DFT results

Q: What does PBE give for Ga<sub>2</sub>BAs<sub>3</sub> (space group #156) (+1% (0001) biaxial strain)?
A: The lowest optical phonon at the zone centre (negative if imaginary) is 55.96 cm⁻¹.

Task: estimate the LDA result for a 2D form of InS (indium monosulfide).
Answer: lowest optical phonon at the zone centre (negative if imaginary) 42.77 cm⁻¹

Task: estimate the SevenNet-0 (machine-learned potential) result for Co2NiPt (space group I4/mmm).
Answer: lowest optical phonon at the zone centre (negative if imaginary) 121.6 cm⁻¹

Task: estimate the PW91 result for rhombohedral potassium niobium oxide (at p = 2 GPa).
Answer: lowest optical phonon at the zone centre (negative if imaginary) 185.8 cm⁻¹